Computed values

We ran r2SCAN on B$_2$NP (P$\bar{4}$m2) and found that its theoretical widest DOS gap near the Fermi level E$_F$ is 1.477 eV and its theoretical gap between the highest occupied and lowest unoccupied levels is 1.477 eV.
We ran r2SCAN on TaNiAl$_6$ (C2) and found that its theoretical VBM–CBM gap is 0.00 eV.
When V$_3$Rh$_5$ (Amm2) is calculated with r2SCAN, the formation energy is -0.40 eV per atom.
When yttrium incorporated on the lanthanum sublattice in NaCaLaF$_6$ (P3) (1 of 6 replaced) is calculated with r2SCAN, the substitution energy is -0.12 eV.
We ran r2SCAN+D3(BJ) on the (11-20) surface of In3GaAsSb3 (R3m) (6.7 Å film) (remark: doubtful: it includes the strain energy of another functional's geometry) and found that its surface energy per unit area is 0.60 J m⁻².
When neutral nickel on the silicon site (next to 3 Si and 4 Ti) in TiNiSi$_4$ (C2/m) (36-atom simulation cell) is calculated with HSE06, the DOS near E$_F$ (about ±0.4 eV) is 0.285 states/eV per atom.
We ran LDA on neutral rubidium on the calcium site in Rb$_2$CaCl$_2$I$_2$ (I4/mmm) (supercell size: 35 atoms, reference: pure elements) (remark: doubtful: it includes the strain energy of another functional's geometry) and found that its ΔE$_f$ is 3.89 eV.
We ran PBEsol on nickel incorporated on the cobalt sublattice (site 2 of 2) in Co$_6$HfZr$_2$Si$_6$ (I4/mmm) (8.33% Ni doping) and found that its DOS near E$_F$ (about ±0.4 eV) is 0.571 states/eV per atom, its spin polarization near E$_F$ is 0.29 %, its net magnetic moment of the simulation cell (spin only) is 0.298 Bohr magnetons and its maximum spin magnetic moment on a single atom is 0.105 Bohr magnetons.
We ran HSE06 on Sr$_4$Ca$_3$Zn$_2$ (0 1 0) (C2/m) (6.3 Å slab) and found that its theoretical VBM–CBM gap is 0.00 eV.
We ran HSE06 on Hf$_5$Ru$_4$In (1 1 0) (P4/mmm) (4.5 Å slab) and found that its theoretical VBM–CBM gap is 0.00 eV.
We ran HISS+SOC on YHfCoAs$_2$ (P6$_3$mc) and found that its theoretical VBM–CBM gap is 0.21 eV.
When cesium incorporated on the barium sublattice in Li$_2$BaCaP$_2$ (P$\bar{3}$m1) (1 of 4 replaced) is calculated with HSE06, the theoretical widest DOS gap near the Fermi level E$_F$ is 1.470 eV and the theoretical gap between the highest occupied and lowest unoccupied levels is 0.000 eV.
We ran mBEEF on a film with its surfaces parallel to the (100) planes of Ba$_2$SrS$_3$ (≈11-Å-thick layer, film plane {110} in the underlying cubic frame) and found that its ionization potential (IP) is 4.09 eV.
We ran rVV10 on Hg$_2$GePbP$_4$ (I$\bar{4}$) and found that its volume is 25.9 Å³/atom.
When MnFeB$_2$ (0 1 0) (Amm2) (4.3 Å slab) is calculated with HSE06, the WF is 4.39 eV.
We ran r2SCAN on O substituting for N (next to 2 Al, 1 Ga and 1 In) in InGaAl3N5 (Cm) (1 in 15) and found that its substitution energy is -1.02 eV.
When Ti8FeCo7 (Fd-3m) (far pair) is calculated with r2SCAN, the DOS near E$_F$ (about ±0.4 eV) is 0.575 states/eV per atom, the spin polarization near E$_F$ is 60.73 %, the net magnetic moment of the simulation cell (spin only) is 12.35 Bohr magnetons, the maximum spin magnetic moment on a single atom is 1.442 Bohr magnetons and the E(pair) − E(isolated defects) is 0.023 eV.
We ran PBEsol on chromium incorporated on the iron sublattice (next to 4 Co, 4 Fe and 4 Pd) in Fe$_5$Co$_2$Pd$_2$Ni (P4/mmm) (4% Cr doping) (remark: doubtful) and found that its DOS near E$_F$ (about ±0.4 eV) is 0.891 states/eV per atom, its spin polarization near E$_F$ is -51.26 %, its net magnetic moment of the simulation cell (spin only) is 84.9 Bohr magnetons and its maximum spin magnetic moment on a single atom is 2.826 Bohr magnetons.
When Na2Li2CaBi2 (R-3m) is calculated with PBEsol, the compression modulus is 26 GPa.
We ran r2SCAN on La$_3$NOS$_2$ (1 1 0) (C2/m) (7.8 Å slab) and found that its CBM depth below vacuum is 1.54 eV.
When KNaTa$_2$S$_6$ (Cm) is calculated with PBEsol (remark: doubtful: the gap is so narrow that the bands may be inverted), the electron effective mass m* is 0.07 m_e.
We ran GAM on a neutral nickel-site vacancy in WNi$_2$ (Immm) (27-atom simulation cell) and found that its DOS near E$_F$ (about ±0.4 eV) is 0.649 states/eV per atom.
Experiment gives HfS3 (P21/m) an optical gap of 2.8 eV (ZrSe3 type, optical absorption). When HfS$_3$ (P2$_1$/m) is calculated with DSH, the theoretical widest DOS gap near the Fermi level E$_F$ is 2.279 eV and the theoretical gap between the highest occupied and lowest unoccupied levels is 2.279 eV.
We ran r2SCAN on indium incorporated on the magnesium sublattice in karrooite (MgTi$_2$O$_5$) (1 of 6 replaced) and found that its lattice parameter a is 3.740 Å, its length of lattice vector b is 9.770 Å, its lattice constant c is 10.10 Å, its average nearest-neighbor distance at the 6-coordinate dopant site is 2.140 Å and its relative change in volume per atom is 1.660 %.